Calculated properties

1. L11 PtCu (10-10), film thickness 3.9 Å: LDA E_vac − EF 5.55 eV
2. Au3Cd (space group Pm-3m): PET-MAD-S 1.6 (machine-learned potential) ΔEf -0.14 eV atom⁻¹
3. NiAs-type IrSn (space group P63/mmc), (11-20) surface, 4.0 Å film: PBE mean nearest-neighbor separation 2.592 Å, slab thickness d between the centres of the outermost atoms 2.180 Å, minimum distance between any two atoms 2.579 Å
4. TiTaAl2 (space group Pmmm), Hf substituting for Ta, 1 in 8: PBE density of states within about 0.4 eV of the Fermi energy 0.648 states/eV per atom
5. NiCu4, slab model of the (001) surface, ~11 Å thick ({311} of the parent cubic lattice): PBE density of states within about 0.2 eV of the Fermi energy 0.499 states/eV per atom
6. rhombohedral Ga4C3 (11-20) (space group R-3m), film thickness 6.7 Å: PBEsol mean nearest-neighbor separation 1.952 Å, slab thickness d between the centres of the outermost atoms 5.466 Å, minimum distance between any two atoms 1.929 Å
7. tetragonal SrTiO3 (100), film thickness 11.1 Å: SevenNet-0+D3(BJ) (machine-learned potential) E_surf 1.31 J/m^2
8. orthorhombic Mg2CoZnO4 (space group Pmm2), substitutional In impurity at the Co site, sublattice concentration 1/4: PBEsol lattice parameter a 3.001 Å, length of lattice vector b 3.018 Å, cell parameter along the c axis 8.533 Å, average distance from the dopant site to its 6 nearest neighbors 2.162 Å, relative change in mean atomic volume 3.241 %
9. monoclinic Co2AsSb (010) (space group Cm), film thickness 16.4 Å: LDA (remark: doubtful: it includes the strain energy of another functional's geometry) E_surf 1.59 J/m^2
10. ZrO2, slab model of the (100) surface, t ≈ 9 Å, outermost Zr atoms replaced with Ti: PBE electron affinity (EA) 4.40 eV
11. rhombohedral ScZnAlO4 (space group R3m): PBEsol volume 11.3 Å³/atom
12. monoclinic MnFe2Ni3 (space group P2/m): LDA (remark: doubtful: it includes the strain energy of another functional's geometry) ΔEf 0.02 eV atom⁻¹